V substituting for Nb (site 3 of 6) in HfNb6MoN8 (space group Pmm2) (1 in 12) was studied in DFT-r2SCAN, where its density of states within about 0.4 eV of the Fermi level equals 0.249 states/eV per atom.

Within DFT (LDA), the neutral Zr self-interstitial (Zr$_{\mathrm{i}}$) in Zr$_6$MnIn$_2$ intermetallic (space group P$\bar{6}$2m, hexagonal) (27 atoms/cell) is found to have a density of states within about 0.4 eV of the Fermi level of 1.040 states/eV per atom.

Within r²SCAN+SOC, a Pb-for-Al substitution (Pb$_{\mathrm{Al}}$) in LaAg$_3$Al$_2$ intermetallic (space group P6/mmm, hexagonal) (1 in every 12 substituted) is found to have a density of states within about 0.4 eV of the Fermi level of 0.537 states/eV per atom.

Within DFT-PBEsol, a neutral Mo-on-Nb antisite (Mo$_{\mathrm{Nb}}$) in Ti$_2$NbMo$_5$ intermetallic (space group I4/mmm, tetragonal) (32 atoms/cell) is found to have a density of states within about 0.4 eV of the Fermi level of 0.940 states/eV per atom.

Within DFT-r2SCAN, a neutral Co-on-Ti antisite (Co$_{\mathrm{Ti}}$) (site 2 of 2) in Ti$_2$Mn$_2$Co$_2$GaAl (space group P$\bar{4}$m2, tetragonal) (32 atoms/cell) (remark: doubtful) is found to have a density of states within about 0.4 eV of the Fermi level of 0.685 states/eV per atom, a spin polarisation near the Fermi level of -27.50 %, a net spin moment of the cell of 37.14 μB and a largest spin moment on one atom of 3.656 μB.

CaAuPb2 (space group P4/nmm) was studied in DFT-HSE06, where its density of states within about 0.4 eV of the Fermi level equals 0.402 states/eV per atom.

An O-for-F substitution (O$_{\mathrm{F}}$) in strontium molybdenum fluoride (SrMoF$_6$) (space group R$\bar{3}$, rhombohedral) (dopant: O, 4.17%) was studied in DFT-HSE06, where its density of states within about 0.4 eV of the Fermi level equals 0.000 states/eV per atom, its net spin moment of the cell equals 7 μB and its largest spin moment on one atom equals 1.285 μB.

Rb substituting for Ba in BaLaZn2Si2 (space group P-3m1) (25% Rb) was studied in DFT-HSE06, where its density of states within about 0.4 eV of the Fermi level equals 0.358 states/eV per atom.